[r2SCAN+rVV10] RhCuGa2 intermetallic (space group P21, No. 4): rigidity modulus = 60 GPa, Young's modulus of elasticity = 159 GPa
[HSE06 hybrid DFT] zinc beryllium sulfide (ZnBeS2) (space group Pmc21, No. 26): computed direct band gap = 4.35 eV
[r2SCAN meta-GGA] Sc2Mg3Sn3 (space group P63/mcm): rigidity modulus = 33 GPa, Young's modulus of elasticity = 83 GPa
[the study of doping limits (r2SCAN, against HSE06's band edges)] B4C (space group Cm, No. 8): n-type doping limit below the conduction band minimum = 2.33 eV, VBM-referenced Fermi energy at the hole-doping limit = -0.58 eV, lesser of the p-type doping limit above EV and the n-type doping limit below EC = -0.58 eV
[RPA on RPBE's orbitals, for r2SCAN's lowest face] Ni3Cd2Ga2 intermetallic (space group I4/mmm, No. 139): RPA surface energy = 0.97 J m⁻²
[r2SCAN meta-GGA] strontium hafnium nitride (Sr2Hf6N9) (space group P-31m, No. 162): E_f = -1.81 eV atom⁻¹
[r2SCAN meta-GGA] W6OsTiBa16O40 (space group P1, No. 1): rigidity modulus = 43 GPa, Young's modulus of elasticity = 109 GPa
[r2SCAN meta-GGA] gamma2-Zn3Au, (211) slab: γ_surf = 1.04 J m⁻²
[RPBE] Ra3Sn2Te6 (space group R-3c), compare: mixture: RPBE equilibrium volume = 48.42 Å^3/atom, energy of formation E_f at the RPBE level = -0.997 eV atom⁻¹
[DFT-LDA] molybdenum chromium boride (MoCrB2) (space group I41md, No. 109): D_calc = 7.80 g cm⁻³, decomposition energy (negative if stable) = 38 meV/atom, density of states at the Fermi level = 0.43 per eV per atom
[HSE06 hybrid DFT] ZnMgSi2As4 (space group I-4, No. 82): volume per atom = 22.6 Å^3/atom
[r2SCAN meta-GGA] tantalum silver aluminum carbide (Ta2Ag2Al2C) (space group R-3m, No. 166): rigidity modulus = 58 GPa, Young's modulus of elasticity = 152 GPa
[r2SCAN meta-GGA] Mn4FeGa3 intermetallic (space group P4/mmm, No. 123): volume per atom = 13.5 Å^3/atom
[r2SCAN+D4] Ag8C31N24S (space group P1, No. 1): magnetic moment per atom = 0.00 μ_B/atom
[HSE06 hybrid DFT] BN (space group P63/mmc): computed band gap Eg = 4.76 eV; vs experiment: band gap = 6.4 eV (hexagonal, approximate)
[r2SCAN meta-GGA] lead gallium fluoride (PbGaF7) (space group P21, No. 4): volume per atom = 12.6 Å^3/atom
[r2SCAN+D4] LiTa2S6 (space group P-31m), (10-10) surface: γ_surf = 0.20 J m⁻²
[r2SCAN+rVV10] lanthanum oxide (La2O) (space group P4/mmm, No. 123): particle elongation (Gibbs–Wulff construction) = 1.06, flatness of the equilibrium crystal shape = 1, largest {hkl} Wulff area fraction = 30 %, area-weighted mean surface energy from the Wulff construction = 0.96 J m⁻², energy of formation for a particle 5 nanometres in size = -1.883 eV atom⁻¹, sphericity of the equilibrium crystal shape = 0.94
[r2SCAN0] BaPd7ClF15 (space group R3): E_f = -1.90 eV atom⁻¹
[r2SCAN+rVV10] Zn4GeTe5 (space group I-4, No. 82): computed band gap Eg = 1.31 eV
[r2SCAN meta-GGA] Hf(CN2)2 (space group P42/mnm): volume per atom = 17.0 Å^3/atom
[r2SCAN meta-GGA] ordered MgTe0.5S0.5 (space group Pnma, No. 62), (010) slab: ionization potential (IP) = 5.84 eV
[r2SCAN+rVV10] CuInSe2 (space group P3m1): magnetic moment per atom = 0.00 μ_B/atom
[r2SCANh] Mg16Sb8N23H (space group P1): D_calc = 4.35 g cm⁻³
[r2SCAN+rVV10] sodium iridium sulfide (NaIrS2) (space group R-3m, No. 166), (0001) slab: γ_surf = 0.77 J m⁻²
[r2SCAN meta-GGA] Li2NiZnSb2 (space group F-43m): rigidity modulus = 32 GPa, Young's modulus of elasticity = 83 GPa
[r2SCAN meta-GGA] MnCd5In intermetallic (space group P1, No. 1), (2-10) slab, slab: large: r²SCAN adsorption energy of H = 0.19 eV, r2SCAN-calculated adsorption energy E_ads for CO = -0.74 eV, E_ads(H) − E_ads(CO) (r²SCAN) = 0.93 eV
[r2SCAN meta-GGA] lanthanum magnesium silicide (LaMgSi) (space group Pnma, No. 62): rigidity modulus = 36 GPa, Young's modulus of elasticity = 89 GPa
[HSE06 hybrid DFT] tin telluride (SnTe) (space group Pnma, No. 62): computed band gap Eg = 0.47 eV; vs experiment: SnTe (rock salt): band gap = 0.18 eV (300 K, direct)
[band alignment in G0W0 (on r2SCAN's bands)] chalcopyrite GaLiTe2, (110) slab, against: water (remark: about 0.3 eV more on a face of like energy): G₀W₀ band-edge margin for HER at pH 7 = 0.46 eV, limiting driving force for water splitting at pH 7 on the most stable surface (G0W0) = 0.46 eV
[r2SCAN+rVV10] ordered Hf0.25Ti0.75O2 (space group Cm, No. 8): D_calc = 4.99 g cm⁻³, decomposition energy (negative if stable) = 62 meV/atom, atomization energy per atom = 7.12 eV atom⁻¹
[r2SCAN meta-GGA] Ta8W7Au6 intermetallic (space group C2/m, No. 12): D_calc = 18.23 g cm⁻³, decomposition energy (negative if stable) = 78 meV/atom, atomization energy per atom = 6.70 eV atom⁻¹, density of states at the Fermi level = 0.48 per eV per atom